Computed values

Crystal; Space group; Case; Functional; Remark; Result
Ni3Sn-type MoRh3; -; -; TASK; not checked against measurements; "product ρλ of resistivity and mean free path (constant mean free path, along a) 9.63 ×10⁻¹⁶ Ω m²; product ρλ of resistivity and mean free path (constant mean free path, along c) 7.61 ×10⁻¹⁶ Ω m²; product ρλ of resistivity and mean free path (constant mean free path, averaged over directions) 8.85 ×10⁻¹⁶ Ω m²"
1T'-TaTe2; C2/m, monoclinic; r²SCAN geometry, b < c < a setting; HSE06; without dispersion, so weakly bound layers or chains may lie too far apart; product ρλ of resistivity and mean free path (constant mean free path, from the conductivity's mean over directions) 39.2 ×10⁻¹⁶ Ω m²
monoclinic Ca2Pd2Ga; C2/c, monoclinic; r²SCAN geometry, b < c < a setting; PBEsol; -; product ρλ of resistivity and mean free path (constant mean free path, from the conductivity's mean over directions) 33.5 ×10⁻¹⁶ Ω m²
full-Heusler ScNi2Sn; -; after r2SCAN structural relaxation; HSE06; -; product ρλ of resistivity and mean free path (constant mean free path) 12.9 ×10⁻¹⁶ Ω m²